Formula & Space group & Method & ΔH_f [eV atom⁻¹] \\
\hline
Pr₃Si₂S₈I & C2/c, no. 15 & r2SCAN+rVV10 & -1.71 \\